amorphous Si3N4 with 4.3×10¹⁴ cm⁻² NH2 and 4.3×10¹⁴ cm⁻² NH, reaction nPrCOOH → C4H7O2* + H* (by O-H scission, opening one of the surface's Si-N bonds; nPrCOOH = butanoic acid), A = 1.16 nm², P = 10 Pa / transition-state theory on rev-vdW-DF2//r2SCAN+rVV10 (remark: this method missed its lab check on sticking probabilities; its edge-sharing tetrahedra may be unusually reactive; one patch of a glass that a learned potential made; the product can fall back, so it assumes a further step that takes 1 s; the slab has a lower form; with estimated vibrations) / common logarithm of the net per-site reaction rate in s⁻¹ at 150 °C, competition from other reactions ignored -2.2 / common logarithm of the net per-site reaction rate in s⁻¹ at 250 °C, competition from other reactions ignored -4.5 / common logarithm of the net per-site reaction rate in s⁻¹ at 350 °C, competition from other reactions ignored -6.0 / common logarithm of the net per-site reaction rate in s⁻¹ at 450 °C, competition from other reactions ignored -7.1
clean (0001) facet of Ru, reaction Hf(NMe2)4 → C8H23HfN4* + H* (by C-H scission; Hf(NMe2)4 = tetrakis(dimethylamido)hafnium) at a full inhibitor layer of benzotriazole (bound by benzotriazole → C6H5N3*; 1.9 per nm²), less one molecule per cell,, A = 1.57 nm², P = 10 Pa / transition-state theory on r2SCAN+rVV10 (remark: not checked against measurements; with estimated vibrations) / common logarithm of the net per-site reaction rate in s⁻¹ at 150 °C, competition from other reactions ignored 4.1 / common logarithm of the net per-site reaction rate in s⁻¹ at 250 °C, competition from other reactions ignored 4.1 / common logarithm of the net per-site reaction rate in s⁻¹ at 350 °C, competition from other reactions ignored 4.0
pristine TiN(100), reaction Mo(cht)(CO)3 → Mo(cht)(CO)2* + CO* (Mo(cht)(CO)3 = tricarbonyl(cycloheptatriene)molybdenum) at a full inhibitor layer of acetic acid (bound by AcOH → C2H3O2* + ½ H2; 5.6 per nm²), less one molecule per cell,, A = 1.78 nm², P = 10 Pa / transition-state theory on rev-vdW-DF2//r2SCAN+rVV10 (remark: not checked against measurements; a higher saddle may lie on the way; from a constrained structure, not a true saddle; its electronic state is in doubt; the product can fall back, so it assumes a further step that takes 1 s; with estimated vibrations) / common logarithm of the net per-site reaction rate in s⁻¹ at 150 °C, competition from other reactions ignored -16.6 / common logarithm of the net per-site reaction rate in s⁻¹ at 250 °C, competition from other reactions ignored -16.4 / common logarithm of the net per-site reaction rate in s⁻¹ at 350 °C, competition from other reactions ignored -16.2
bare W(110), reaction Mo(PhEt)2 → C16H19Mo* + H* (by C-H scission; Mo(PhEt)2 = bis(ethylbenzene)molybdenum) at a full inhibitor layer of butanal (bound by butanal → C4H7O* + ½ H2; 4.0 per nm²), 1.48 nm² cell, gas at 10 Pa / transition-state theory on r2SCAN+rVV10 (remark: not checked against measurements; assumes that the H is carried off; with estimated vibrations) / common logarithm of the net per-site reaction rate in s⁻¹ at 150 °C, competition from other reactions ignored -15.4 / common logarithm of the net per-site reaction rate in s⁻¹ at 250 °C, competition from other reactions ignored -13.1 / common logarithm of the net per-site reaction rate in s⁻¹ at 350 °C, competition from other reactions ignored -11.4
methyl-terminated amorphous SiO2 with residual OH (2.8 Si-CH3 and 1.4 OH per nm²), a model of SiOCH, reaction C4H12NSi* + H2 → C4H13NSi + H* at a full inhibitor layer of bis(dimethylamino)dimethylsilane (bound by SiMe2(NMe2)2 + H* → SiC4H12N* + C2H7N; 0.7 per nm²), A = 1.45 nm², P = 10 Pa / transition-state theory on optB88-vdW//r2SCAN+rVV10 (remark: r2SCAN+rVV10 missed its lab check on layers' densities and losses; one patch of a glass that a learned potential made; the slab may have a lower form) / common logarithm of the net per-site reaction rate in s⁻¹ at 150 °C, competition from other reactions ignored -28.0 / common logarithm of the net per-site reaction rate in s⁻¹ at 250 °C, competition from other reactions ignored -22.2 / common logarithm of the net per-site reaction rate in s⁻¹ at 350 °C, competition from other reactions ignored -18.3 / common logarithm of the net per-site reaction rate in s⁻¹ at 450 °C, competition from other reactions ignored -15.4
H/Si(100)-(2×1) at one H per dimer atom, reaction Si-H* + Ru(tmm)(CO)3 → Si-Ru(CO)3(tmm·H)* (Ru(tmm)(CO)3 = tricarbonyl(trimethylenemethane)ruthenium), A = 1.18 nm², P = 10 Pa / transition-state theory on rev-vdW-DF2//r2SCAN+rVV10 (remark: this method missed its lab check on sticking probabilities; from a constrained structure, not a true saddle; the product can fall back, so it assumes a further step that takes 1 s; with estimated vibrations) / common logarithm of the net per-site reaction rate in s⁻¹ at 150 °C, competition from other reactions ignored -13.4 / common logarithm of the net per-site reaction rate in s⁻¹ at 250 °C, competition from other reactions ignored -10.7 / common logarithm of the net per-site reaction rate in s⁻¹ at 350 °C, competition from other reactions ignored -10.0 / common logarithm of the net per-site reaction rate in s⁻¹ at 450 °C, competition from other reactions ignored -10.4
bare C54-TiSi2(001) slab, reaction HfCl4 → HfCl4* (between the inhibitors) at a full inhibitor layer of (dimethylamino)trimethylsilane (bound by SiMe3(NMe2) → SiC3H9* + C2H6N*; 1.3 per nm²), A = 1.57 nm², P = 10 Pa / transition-state theory on r2SCAN+rVV10 (remark: not checked against measurements; from a constrained structure, not a true saddle; the inhibitors move aside, over an unknown barrier; the slab has a lower form; the top may be a constrained point on the way into the layer; with estimated vibrations) / common logarithm of the net per-site reaction rate in s⁻¹ at 150 °C, competition from other reactions ignored 4.1 / common logarithm of the net per-site reaction rate in s⁻¹ at 250 °C, competition from other reactions ignored 4.0 / common logarithm of the net per-site reaction rate in s⁻¹ at 350 °C, competition from other reactions ignored 3.5
amorphous WO3, OH coverage 4.1 nm⁻² (native WOx model), reaction O-H* + HfCl4 → O-HfCl3* + HCl at a full inhibitor layer of (dimethylamino)trimethylsilane (bound by SiMe3(NMe2) + H* → SiC3H9* + C2H7N; 2.7 per nm²), less one molecule per cell,, A = 1.46 nm², P = 10 Pa / transition-state theory on optB88-vdW//r2SCAN+rVV10 (remark: not checked against measurements; from a constrained structure, not a true saddle; one patch of a glass that a learned potential made; with estimated vibrations) / common logarithm of the net per-site reaction rate in s⁻¹ at 150 °C, competition from other reactions ignored -6.7 / common logarithm of the net per-site reaction rate in s⁻¹ at 250 °C, competition from other reactions ignored -5.3 / common logarithm of the net per-site reaction rate in s⁻¹ at 350 °C, competition from other reactions ignored -4.6
a-HfO2 (6.7 OH/nm²), reaction OH* + EtSH → SEt* + H2O (EtSH = ethanethiol), A = 1.19 nm², P = 10 Pa / transition-state theory on r2SCAN+rVV10 (remark: this method missed its lab check on sticking probabilities; an approximate top, which may be no true saddle; one patch of a glass that a learned potential made) / common logarithm of the net per-site reaction rate in s⁻¹ at 150 °C, competition from other reactions ignored 1.5 / common logarithm of the net per-site reaction rate in s⁻¹ at 250 °C, competition from other reactions ignored 1.9 / common logarithm of the net per-site reaction rate in s⁻¹ at 350 °C, competition from other reactions ignored 2.2 / common logarithm of the net per-site reaction rate in s⁻¹ at 450 °C, competition from other reactions ignored 2.4
a-Al2O3 (7.2 OH/nm²), reaction Si(nPr)Cl3 → Si(nPr)Cl2* + Cl* (Si(nPr)Cl3 = trichloro(propyl)silane), A = 1.11 nm², P = 10 Pa / transition-state theory on rev-vdW-DF2//r2SCAN+rVV10 (remark: this method missed its lab check on sticking probabilities; includes a surface proton's move; one patch of a glass that a learned potential made; the product can fall back, so it assumes a further step that takes 1 s; the slab has a lower form; with estimated vibrations) / common logarithm of the net per-site reaction rate in s⁻¹ at 150 °C, competition from other reactions ignored -11.9 / common logarithm of the net per-site reaction rate in s⁻¹ at 250 °C, competition from other reactions ignored -12.5 / common logarithm of the net per-site reaction rate in s⁻¹ at 350 °C, competition from other reactions ignored -13.0 / common logarithm of the net per-site reaction rate in s⁻¹ at 450 °C, competition from other reactions ignored -13.3
clean (110) facet of Mo, reaction MoO2Cl2 → MoO2Cl* + Cl* at a full inhibitor layer of 1,3-dimethylimidazol-2-ylidene (bound by IMe → C5H7N2* + ½ H2; 2.6 per nm²), less one molecule per cell,, A = 1.54 nm², P = 10 Pa / transition-state theory on optB88-vdW//r2SCAN+rVV10 (remark: not checked against measurements; a structure isn't fully relaxed; from a constrained structure, not a true saddle; its electronic state is in doubt; the product can fall back, so it assumes a further step that takes 1 s; with estimated vibrations) / common logarithm of the net per-site reaction rate in s⁻¹ at 250 °C, competition from other reactions ignored -5.1 / common logarithm of the net per-site reaction rate in s⁻¹ at 400 °C, competition from other reactions ignored -3.9 / common logarithm of the net per-site reaction rate in s⁻¹ at 550 °C, competition from other reactions ignored -3.2
bare Cu(111), reaction HfCp(NMe2)3 → Hf(C5H5)(NMe2)2* + NMe2* (HfCp(NMe2)3 = (cyclopentadienyl)tris(dimethylamido)hafnium) at a full inhibitor layer of methanesulfonic acid (bound by MeSO3H → CH3SO3* + ½ H2; 5.4 per nm²), 1.48 nm² cell, gas at 10 Pa / transition-state theory on rev-vdW-DF2//r2SCAN+rVV10 (remark: not checked against measurements; a lower path may exist; a surface atom is drawn up, over an unknown barrier; an inhibitor lifts off the surface, over an unknown barrier; an unconfirmed saddle; includes a rearrangement of the surface; the inhibitors move aside, over an unknown barrier; the product can fall back, so it assumes a further step that takes 1 s; the reference layer relaxed to a lower form; with estimated vibrations) / common logarithm of the net per-site reaction rate in s⁻¹ at 150 °C, competition from other reactions ignored -21.3 / common logarithm of the net per-site reaction rate in s⁻¹ at 250 °C, competition from other reactions ignored -20.5 / common logarithm of the net per-site reaction rate in s⁻¹ at 350 °C, competition from other reactions ignored -20.0
hydroxylated monoclinic ZrO2(-111), with 4.5 bridging OH per nm², reaction O-H* + Mo(MeCp)(CO)2(NO) → O-Mo(CO)2(NO)* + MeCpH (Mo(MeCp)(CO)2(NO) = dicarbonyl(methylcyclopentadienyl)(nitrosyl)molybdenum), 1.33 nm² cell, gas at 10 Pa / transition-state theory on ωB97M-V//r2SCAN+rVV10 (remark: r2SCAN+rVV10 missed its lab check on sticking probabilities; with estimated vibrations) / common logarithm of the net per-site reaction rate in s⁻¹ at 150 °C, competition from other reactions ignored -6.3 / common logarithm of the net per-site reaction rate in s⁻¹ at 250 °C, competition from other reactions ignored -5.5 / common logarithm of the net per-site reaction rate in s⁻¹ at 350 °C, competition from other reactions ignored -4.9 / common logarithm of the net per-site reaction rate in s⁻¹ at 450 °C, competition from other reactions ignored -4.4
Cu2O(100) with 5.6 bridging OH per nm² (a model of copper's native oxide), reaction O-H* + Hf(NO3)4 → O-Hf(NO3)3* + HNO3, 1.43 nm² cell, gas at 10 Pa / transition-state theory on HSE06-D3(BJ)//r2SCAN+rVV10 (remark: r2SCAN+rVV10 missed its lab check on sticking probabilities) / common logarithm of the net per-site reaction rate in s⁻¹ at 150 °C, competition from other reactions ignored 4.1 / common logarithm of the net per-site reaction rate in s⁻¹ at 250 °C, competition from other reactions ignored 4.0 / common logarithm of the net per-site reaction rate in s⁻¹ at 350 °C, competition from other reactions ignored 4.0 / common logarithm of the net per-site reaction rate in s⁻¹ at 450 °C, competition from other reactions ignored 4.0